DFT results

crystal; symmetry; case; method; remark; result
CsTlIn2I4; P2/m, #10; +1% uniaxial strain along [010], other dimensions held; PBEsol; -; "mean electronic relative permittivity 5.536; long-wavelength refractive index (mean over directions) 2.353"
SrRhNiGa2; I-4m2, #119; -; r2SCAN; -; phonon-limited resistivity at 300 K 17.3 μΩ cm
SiGe3; R3m, #160; +3% biaxial strain in the (0001) plane, other dimensions held; AK13; -; computed smallest direct gap 0.656 eV
LiIBr2; P63/mmc, #194; -; r2SCAN; -; volume 31.5 Å³/atom
Cu2ZnSnS2Se2; Fmm2, #42; -; r2SCAN; -; "lowest optical phonon at the zone centre (negative if imaginary) 63.53 cm⁻¹; mean lattice thermal conductivity at 300 K 7.431 W/(m K); mean lattice thermal conductivity at 300 K with a single isotope of each element 7.535 W/(m K)"
InAl3N3P; Amm2, #38; -; PET-OMat-S (machine-learned potential); -; energy of formation -0.58 eV/atom
TlCl2Br; Cm, #8; at 4.5 GPa; PBEsol+D3(BJ); -; computed band gap 1.37 eV
Cu2Al2SeS3; C2, #5; +2% uniaxial strain along [010], other dimensions held; HSE06; -; "computed smallest direct gap 2.770 eV; energy relative to the unstrained cell 2.481 meV/atom; uniaxial stress, positive in tension 2.024 GPa"
Zn2GeSiN4; I-4, #82; -3% biaxial strain in the (001) plane, other dimensions held; LDA; -; computed band gap 3.29 eV
Ag3SbO4; P-43n; -2% uniaxial strain along [110]; PBEsol; without LO-TO splitting; top optical phonon 625 cm-1
CaMg6In2; P4/mmm, #123; -; PET-OMat-S (machine-learned potential); -; bulk modulus 34 GPa
Mn3Fe2RuNi3Ga3; Imm2, #44; -; r2SCAN+rVV10; -; volume 11.9 Å³/atom
RbScO2; P63/mmc, #194; +2% uniaxial strain along [1-100], other dimensions held; r2SCAN; -; "lowest optical phonon at the zone centre (negative if imaginary) 68.15 cm⁻¹; mean electronic relative permittivity 3.758; long-wavelength refractive index (mean over directions) 1.939"
Sc2SiO2; I4/mmm; -; r2SCAN; -; "density of states within about 0.4 eV of the Fermi level 0.225 states/eV per atom; highest zone-centre vibration of the computed cell 724.8 cm⁻¹"
Sn2S3Te; P-3m1, #164; -0.5% biaxial strain in the (0001) plane; DD-r2SCANH; -; computed band gap 1.27 eV
TaHfMo2P4; Amm2; -; optB88-vdW; -; volume 15.9 Å³/atom